First-principles data

Calculations on tetragonal CoGa3 (space group P42/mnm, tetragonal) with r2SCAN yield a net magnetization of 0.00 μB/atom.